Calculated properties

transition-state theory on r2SCAN+rVV10 gives the reaction HfCp(NMe2)3 → Hf(C5H5)(NMe2)2* + NMe2* (HfCp(NMe2)3 = (cyclopentadienyl)tris(dimethylamido)hafnium) at a full inhibitor layer of pivalic acid (bound by tBuCOOH → C5H9O2* + ½ H2; 3.8 per nm²), less one molecule per cell, on clean Ru(0001) (1.57 nm² cell, gas at 10 Pa) (remark: not checked against measurements; the inhibitors move aside, over an unknown barrier; with estimated vibrations) a log10 of the frequency factor for reaction of the adsorbed molecule in s⁻¹ at 250 °C of 8.4 and a log10 of the surface reaction rate constant relative to the adsorbed state, k in s⁻¹, T = 250 °C of -7.3.

transition-state theory on r2SCAN+rVV10 predicts that the reaction O-[C3H9Si]* + AlMe3 → O-AlMe2* + [C3H9Si]Me (AlMe3 = trimethylaluminium) at a full inhibitor layer of (dimethylamino)trimethylsilane (bound by SiMe3(NMe2) + H* → SiC3H9* + C2H7N; 2.7 per nm²), less one molecule per cell, on amorphous Al2O3 with 7.2×10¹⁴ OH/cm² (1.11 nm² cell, gas at 10 Pa) (remark: not checked against measurements; from a constrained structure, not a true saddle; one patch of a glass that a learned potential made; the slab has a lower form; with estimated vibrations) has a log10 of the frequency factor for reaction of the adsorbed molecule in s⁻¹ at 250 °C of 13.1 and a log10 of the surface reaction rate constant relative to the adsorbed state, k in s⁻¹, T = 250 °C of -6.9.

transition-state theory on r2SCAN+rVV10 predicts that the reaction [C2H3O2]* + Ru(PhEt)(Et-chd) → [C2H3O2]Ru(PhEt)* + Et-chd (Ru(PhEt)(Et-chd) = (1-ethyl-1,4-cyclohexadiene)(ethylbenzene)ruthenium) at a full inhibitor layer of acetic acid (bound by AcOH → C2H3O2* + ½ H2; 5.6 per nm²) on bare TiN(100) (1.78 nm² cell, gas at 10 Pa) (remark: not checked against measurements; from a constrained structure, not a true saddle; its electronic state is in doubt; with estimated vibrations) has a log10 of the frequency factor for reaction of the adsorbed molecule in s⁻¹ at 250 °C of 13.9 and a log10 of the surface reaction rate constant relative to the adsorbed state, k in s⁻¹, T = 250 °C of -36.0.

transition-state theory on r2SCAN+rVV10 gives the reaction N-H* + Ru(tmm)(CO)3 → N-Ru(CO)3(tmm·H)* (Ru(tmm)(CO)3 = tricarbonyl(trimethylenemethane)ruthenium) at a full inhibitor layer of HCOOH (bound by HCOOH + NH2* → CHO2* + NH3; 4.3 per nm²), less one molecule per cell, on NH2/NH-terminated amorphous Si3N4 (4.3 NH2/nm², 4.3 NH/nm²) (1.16 nm² cell, gas at 10 Pa) (remark: not checked against measurements; from a constrained structure, not a true saddle; its edge-sharing tetrahedra may be unusually reactive; one patch of a glass that a learned potential made; the slab has a lower form; the true top may be higher; with estimated vibrations) a log10 of the frequency factor for reaction of the adsorbed molecule in s⁻¹ at 250 °C of 13.2 and a log10 of the surface reaction rate constant relative to the adsorbed state, k in s⁻¹, T = 250 °C of -0.2.

transition-state theory on r2SCAN+rVV10 predicts that the reaction [C5H4N]* + Mo(CO)6 → [C5H4N]Mo(CO)5* + CO at a full inhibitor layer of pyridine (bound by pyridine → C5H4N* + ½ H2; 4.7 per nm²), less one molecule per cell, on clean W(110) (1.48 nm² cell, gas at 10 Pa) (remark: not checked against measurements; from a constrained structure, not a true saddle; other bonds change too; the top may be a constrained point on the way into the layer; with estimated vibrations) has a log10 of the frequency factor for reaction of the adsorbed molecule in s⁻¹ at 250 °C of 10.4 and a log10 of the surface reaction rate constant relative to the adsorbed state, k in s⁻¹, T = 250 °C of -2.3.

transition-state theory on r2SCAN+rVV10 gives the reaction [C4H4N]* + MoO2Cl2 → Cl* + [C4H4N]MoO2Cl* at a full inhibitor layer of pyrrole (bound by pyrrole → C4H4N* + ½ H2; 4.6 per nm²) on clean Mo(110) (1.54 nm² cell, gas at 10 Pa) (remark: not checked against measurements; from a constrained structure, not a true saddle; the adsorbed precursor is ionized, so this holds only at about one per cell; with estimated vibrations) a log10 of the frequency factor for reaction of the adsorbed molecule in s⁻¹ at 400 °C of 11.5 and a log10 of the surface reaction rate constant relative to the adsorbed state, k in s⁻¹, T = 400 °C of 5.7.

transition-state theory on r2SCAN+rVV10 predicts that the reaction Hf(NMe2)4 → HfC8H24N4(H)* (in which the surface's O-H bond parts, with what it took from the surface in brackets; Hf(NMe2)4 = tetrakis(dimethylamido)hafnium) at a full inhibitor layer of butylamine (bound by BuNH2 + OH* → C4H10N* + H2O; 4.2 per nm²), less one molecule per cell, on amorphous HfO2 with 6.7×10¹⁴ OH/cm² (1.19 nm² cell, gas at 10 Pa) (remark: not checked against measurements; from a constrained structure, not a true saddle; one patch of a glass that a learned potential made; the top may be a constrained point on the way into the layer; with estimated vibrations) has a log10 of the frequency factor for reaction of the adsorbed molecule in s⁻¹ at 250 °C of 7.5 and a log10 of the surface reaction rate constant relative to the adsorbed state, k in s⁻¹, T = 250 °C of -0.4.

transition-state theory on r2SCAN+rVV10 predicts that the reaction O-H* + Ru(chd)(CO)3 → O-Ru(CO)3(chd·H)* (Ru(chd)(CO)3 = tricarbonyl(1,3-cyclohexadiene)ruthenium) at a full inhibitor layer of (dimethylamino)trimethylsilane (bound by SiMe3(NMe2) + H* → SiC3H9* + C2H7N; 2.8 per nm²) on amorphous SiO2 with 4.1 OH per nm² (1.45 nm² cell, gas at 10 Pa) (remark: not checked against measurements; from a constrained structure, not a true saddle; one patch of a glass that a learned potential made; the slab has a lower form; with estimated vibrations) has a log10 of the frequency factor for reaction of the adsorbed molecule in s⁻¹ at 250 °C of 12.5 and a log10 of the surface reaction rate constant relative to the adsorbed state, k in s⁻¹, T = 250 °C of -31.3.